Q: What does a learned potential, harmonic, on a structure that the potential relaxed and DFT didn't give for tungsten oxide (WO3) (P6mm, #183)?
A: The lowest Γ-point optical phonon frequency from a machine-learned potential (negative if imaginary) is -138 cm^-1, the lowest phonon frequency at cell-doubling wavevectors from a machine-learning potential (negative if imaginary) is -107 cm^-1, the imaginary soft-mode frequency from an ML potential (most negative value, 0 if none) is -138 cm^-1 and the maximum phonon frequency (machine-learning potential) is 1063 cm^-1.

Task: estimate the r²SCAN result for Sc4As3Se (Pm-3m).
Answer: volumetric mass density 4.91 g/cm3, energy relative to the most stable decomposition products 8 meV/atom and density of states at the Fermi energy 0.24 per eV per atom